Calculated properties

According to DFT (PBEsol), La4PtNi3 (space group Pmm2) has an enthalpy of formation of -0.5 eV per atom.
At the SevenNet-l3i5 (machine-learned potential) level, the (10-10) surface of Hf6AgSb2 (space group P-62m) (13.3 Å film) shows an E_surf of 1.0 J/m².
According to hybrid DFT (HSE06), the (10-11) surface of CaMg3 (space group P63/mmc) (15.7 Å film) has a calculated energy gap of 0.0 eV.
At the DFT (r2SCAN) level, a neutral C antisite on the N site (CN) (site 3 of 3) in Ti2Nb2CN3 (space group P4mm, tetragonal) (supercell size: 32 atoms) shows a near-Fermi-level density of states (DOS, window half-width ≈ 0.4 eV) of 0.407 states/eV per atom.